{"compound": "amorphous phase of In-Ga-Zn-O with 1:3:2 cation stoichiometry", "system": "O atom (bonded to 2 Ga and 1 Zn at 1.84 to 2.01 Å), no defects, quench #6", "method": "r²SCAN with semicore states", "remark": "such values missed their lab check; a learned potential made the glass", "quadrupole coupling C_Q of ¹⁷O [MHz]": 5.55}
{"compound": "amorphous phase of In-Ga-Zn-O with 1:3:6 cation stoichiometry", "system": "O atom (neighbours Zn at 1.92 Å (which has 4 O), Zn at 1.92 Å (4 O), Zn at 1.96 Å (4 O), In at 2.15 Å (6 O); 2.64 Å from the defect) at an O vacancy (charge +2; the missing O was bonded to 1 Ga and 2 Zn; nearest metals Zn at 2.3 Å, Zn at 2.4 Å, Ga at 2.5 Å, Zn at 2.9 Å and Ga at 3.0 Å)", "method": "DFT-r2SCAN", "remark": "such values missed their lab check; a learned potential made the glass", "quadrupole coupling C_Q of ¹⁷O [MHz]": 1.87, "field-gradient asymmetry η": 0.33}
{"compound": "non-crystalline In-Zn oxide of metal composition In:Zn = 5:1", "system": "O atom (bonded to 3 In and 1 Zn; 2.59 Å from the defect) at interstitial H (charge +1; as a hydroxyl; nearest metals In at 2.5 Å, In at 2.6 Å, In at 2.7 Å, In at 2.8 Å and In at 3.2 Å)", "method": "LAK on r²SCAN geometries", "remark": "such values missed their lab check; a learned potential made the glass", "quadrupole coupling C_Q of ¹⁷O [MHz]": -1.96}
{"compound": "non-crystalline In-Zn oxide of metal composition In:Zn = 1:2", "system": "O atom (neighbours Zn at 1.99 Å (which has 4 O), In at 2.08 Å (5 O), In at 2.14 Å (5 O); 2.47 Å from the defect) at an O vacancy holding one H (charge -1; as H on metal; the missing O was bonded to 2 In and 2 Zn; nearest metals In at 1.9 Å, Zn at 2.1 Å, Zn at 2.1 Å, In at 2.2 Å and Zn at 3.5 Å)", "method": "DFT-r2SCAN", "remark": "such values missed their lab check; a learned potential made the glass; it may ionize in a larger cell; metals trap two of the electrons, and in HSE06 such forms are almost never as stable as charge +1; the sign means little, as η is near 1", "quadrupole coupling C_Q of ¹⁷O [MHz]": -5.37, "field-gradient asymmetry η": 0.94}
{"compound": "underdense amorphous InGaZnO4 of density 5.53 g/cm³", "system": "O atom (bonded to 1 In and 2 Ga; 3.24 Å from the defect) at an O vacancy (charge 0; the missing O was bonded to 2 In and 2 Ga; nearest metals Ga at 1.8 Å, In at 1.9 Å, Ga at 2.4 Å, In at 2.6 Å and Ga at 3.4 Å)", "method": "LAK on r²SCAN geometries", "remark": "such values missed their lab check; a learned potential made the glass", "quadrupole coupling C_Q of ¹⁷O [MHz]": 5.53}
{"compound": "amorphous In-Ga-Zn oxide (In:Ga:Zn = 2:1:2)", "system": "O atom (bonded to 3 In and 1 Zn; 3.82 Å from the defect) at an O vacancy (charge 0; the missing O was bonded to 3 In and 1 Zn; nearest metals In at 1.7 Å, Zn at 1.8 Å, In at 2.1 Å, In at 2.6 Å and Zn at 3.5 Å)", "method": "HSE06 on r²SCAN geometries", "remark": "such values missed their lab check; a learned potential made the glass", "quadrupole coupling C_Q of ¹⁷O [MHz]": 2.28}
{"compound": "amorphous phase of In-Ga-Zn-O with 10:1:1 cation stoichiometry", "system": "O atom (bonded to 4 In; 3.62 Å from the defect) at interstitial H (charge -1; as a hydroxyl; nearest metals Ga at 2.7 Å, Zn at 2.7 Å, In at 2.8 Å, In at 3.0 Å and In at 3.2 Å)", "method": "LAK on r²SCAN geometries", "remark": "such values missed their lab check; a learned potential made the glass; it may ionize in a larger cell; metals trap two of the electrons, and in HSE06 such forms are almost never as stable as charge +1; includes a lasting rearrangement of the glass", "quadrupole coupling C_Q of ¹⁷O [MHz]": 2.12}
{"compound": "amorphous Ga-Zn oxide (Ga:Zn = 1:2)", "system": "O atom (bonded to 4 Zn at 1.95 to 2.00 Å), defect-free, quenched sample 5", "method": "r²SCAN with semicore states", "remark": "such values missed their lab check; a learned potential made the glass", "quadrupole coupling C_Q of ¹⁷O [MHz]": -1.27}
{"compound": "amorphous In-Ga-Zn oxide (In:Ga:Zn = 5:1:3)", "system": "O atom (bonded to 2 In and 2 Zn; 2.79 Å from the defect) at an O vacancy holding one H (charge -1; as H on metal; the missing O was bonded to 2 In, 1 Ga and 1 Zn; nearest metals Ga at 1.8 Å, In at 2.1 Å, In at 2.2 Å, Zn at 2.2 Å and In at 3.5 Å)", "method": "DFT-r2SCAN", "remark": "such values missed their lab check; a learned potential made the glass; it may ionize in a larger cell; metals trap two of the electrons, and in HSE06 such forms are almost never as stable as charge +1", "quadrupole coupling C_Q of ¹⁷O [MHz]": 4.13, "field-gradient asymmetry η": 0.24}
{"compound": "non-crystalline In-Ga oxide of metal composition In:Ga = 1:1", "system": "O atom (bonded to 2 In and 1 Ga; 3.49 Å from the defect) at an O vacancy holding two H (charge +2; as one H on metal and a hydroxyl; the missing O was bonded to 3 Ga; nearest metals Ga at 1.9 Å, Ga at 2.0 Å, Ga at 2.4 Å, In at 3.3 Å and Ga at 3.3 Å)", "method": "DFT-r2SCAN", "remark": "such values missed their lab check; a learned potential made the glass", "quadrupole coupling C_Q of ¹⁷O [MHz]": 4.68, "field-gradient asymmetry η": 0.23}
{"compound": "non-crystalline In-Ga oxide of metal composition In:Ga = 2:1", "system": "O atom (bonded to 2 In and 1 Ga; 3.49 Å from the defect) at an O vacancy holding one H (charge -1; as H on metal; the missing O was bonded to 4 In; nearest metals In at 2.0 Å, In at 2.2 Å, In at 2.4 Å, In at 2.6 Å and Ga at 3.4 Å)", "method": "DFT-r2SCAN", "remark": "such values missed their lab check; a learned potential made the glass; it may ionize in a larger cell; metals trap two of the electrons, and in HSE06 such forms are almost never as stable as charge +1; includes a lasting rearrangement of the glass", "quadrupole coupling C_Q of ¹⁷O [MHz]": 3.42, "field-gradient asymmetry η": 0.69}
{"compound": "amorphous Ga-Zn oxide (Ga:Zn = 2:1)", "system": "O atom (neighbours Ga at 1.83 Å (which has 4 O), Ga at 1.84 Å (4 O), Zn at 1.94 Å (4 O); 2.25 Å from the defect) at an O vacancy (charge 0; the missing O was bonded to 2 Ga and 1 Zn; nearest metals Ga at 1.4 Å, Ga at 1.7 Å, Zn at 2.3 Å, Ga at 3.1 Å and Ga at 3.1 Å)", "method": "HSE06 on r²SCAN geometries", "remark": "such values missed their lab check; a learned potential made the glass", "quadrupole coupling C_Q of ¹⁷O [MHz]": 5.84, "field-gradient asymmetry η": 0.49}
{"compound": "non-crystalline In-Zn oxide of metal composition In:Zn = 2:1", "system": "O atom (bonded to 3 In and 1 Zn; 3.99 Å from the defect) at interstitial H (charge -1; as H on metal; nearest metals In at 1.9 Å, In at 1.9 Å, In at 2.5 Å, In at 3.1 Å and In at 3.4 Å)", "method": "HSE06 on r²SCAN geometries", "remark": "such values missed their lab check; a learned potential made the glass; the structure isn't a minimum in HSE06; usually not the lowest form at this charge; includes a lasting rearrangement of the glass; the sign means little, as η is near 1", "quadrupole coupling C_Q of ¹⁷O [MHz]": 2.65}
{"compound": "non-crystalline In-Ga oxide of metal composition In:Ga = 1:5", "system": "O atom (bonded to 1 In and 2 Ga; to 2 In and 2 Ga without the defect; 2.70 Å from the defect) at interstitial H (charge -1; as H on metal; nearest metals In at 1.8 Å, In at 2.0 Å, Ga at 2.8 Å, Ga at 2.8 Å and In at 3.2 Å)", "method": "HSE06 on r²SCAN geometries", "remark": "such values missed their lab check; a learned potential made the glass; usually not the lowest form at this charge; includes a lasting rearrangement of the glass", "quadrupole coupling C_Q of ¹⁷O [MHz]": 3.74}
{"compound": "non-crystalline In-Zn oxide of metal composition In:Zn = 1:5", "system": "O atom (bonded to 1 In and 3 Zn; 3.02 Å from the defect) at an O vacancy holding one H (charge +1; as H on metal; the missing O was bonded to 1 In and 3 Zn; nearest metals Zn at 2.0 Å, Zn at 2.2 Å, In at 2.6 Å, Zn at 2.7 Å and Zn at 3.2 Å)", "method": "HSE06 on r²SCAN geometries", "remark": "such values missed their lab check; a learned potential made the glass", "quadrupole coupling C_Q of ¹⁷O [MHz]": -1.27}
{"compound": "amorphous phase of In-Ga-Zn-O with 3:2:1 cation stoichiometry", "system": "O atom (bonded to 2 In and 2 Ga; 2.71 Å from the defect) at interstitial H (charge +1; as a hydroxyl; nearest metals In at 2.4 Å, In at 2.6 Å, Ga at 3.0 Å, In at 3.1 Å and In at 3.3 Å)", "method": "HSE06 on r²SCAN geometries", "remark": "such values missed their lab check; a learned potential made the glass", "quadrupole coupling C_Q of ¹⁷O [MHz]": 3.83}